1. Al1 In5 P3 Sb3 (Cm), point defect Sn_Sb (next to 4 In), 1 of 9 replaced: SCAN+rVV10 computed electronic gap between occupied and empty levels 0.000 eV
2. Hf1 O2 (Pmn2₁): HSE12 computed energy gap 5.9 eV [experimental value: Hf1 O2 (phase not stated): band gap 5.8 eV]
3. Al4 Co1 Fe1 Ir4 Ni2 Zr4 (I-42m): GGA-PBEsol atomic volume 15 Å^3/atom
4. Ba1 P1 Sb2 (C2/m), point defect Sb_P×, 32-atom simulation cell, with respect to the elemental phases: optB88-vdW (remark: doubtful: it includes the strain energy of another functional's geometry) defect formation energy 0.2 eV
5. two-layer pseudowollastonite (CaSiO₃), point defect Fe_Si (site 1 of 2), 1 of 6 replaced: TM (remark: doubtful) computed width of the largest electronic gap close to E_F 1.190 eV
6. ordered CdSe₀.₆Te₀.₄(100) surface (I-4m2), 8.8 Å thick film: rMS-RPBEl electron affinity (EA) 3.9 eV
7. Ca1 La2 Pd1(001) surface (Pnma), 9.6 Å thick film: r2SCAN meta-GGA ⟨d_NN⟩ 2.903 angstrom, distance between the top and bottom atomic planes of the slab 7.828 angstrom, separation of the closest pair of atoms 2.754 angstrom
8. Fe4 Ta1 V1 (F-43m), point defect Mn_Fe, 1 of 16 replaced: r2SCAN meta-GGA (remark: doubtful: the cell isn't fully relaxed) ΔE_sub 0.3 eV
9. Mg1 Sr5, (10-10) thin film, thickness ≈ 12 Å, indexed as {11-20} in the underlying hexagonal cell, Cd substituted for the outermost Sr: r2SCAN meta-GGA (remark: doubtful) average DOS within approximately ±0.2 eV of the Fermi level 1.035 states/eV per atom
10. Co1 Cr1 La2 O6 (R-3), point defect v_La×, calculated in a cell of 40 atoms: GGA-PBEsol mean radial shift ⟨Δr⟩ of the defect's first neighbours (negative if inward) 0.135 angstrom, max. displacement of host atoms 0.178 angstrom
11. As4 Ca5 P4(010) surface (C2/m), 6.0 Å thick film: HSE06 hybrid DFT computed E_g (direct) 1.781 eV
12. Al5 Pt1 Rh4 (P4/mmm), point defect v_Al× (site 3 of 3), calculated in a cell of 40 atoms: BLYP average DOS within approximately ±0.4 eV of the Fermi level 0.297 states/eV per atom
13. Mg2 S3 Se1 Zn2 (Pm), point defect Se_S× (site 1 of 3), 32-atom simulation cell, with respect to the elemental phases: HSE06 hybrid DFT (remark: doubtful: it includes the strain energy of another functional's geometry) defect formation energy 0.2 eV
14. ordered In₀.₇₅Ga₀.₂₅N (I-42m), point defect Gaᵢ×, 32-atom simulation cell, with respect to the elemental phases: PET-OMat-S (machine-learned potential) defect formation energy 4.9 eV
15. Au2 Cu2 Sn1 (I4mm), point defect Cu_Au× (10-fold site), calculated in a cell of 25 atoms: r2SCAN meta-GGA average DOS within approximately ±0.4 eV of the Fermi level 0.295 states/eV per atom
16. Ni₂SiO₄ spinel, point defect Cu_Si, 1 of 4 replaced: GGA-PBEsol cell parameter a 8.041 angstrom, average bond length at the dopant site (4 nearest neighbors) 1.930 angstrom, volume change per atom 0.799 %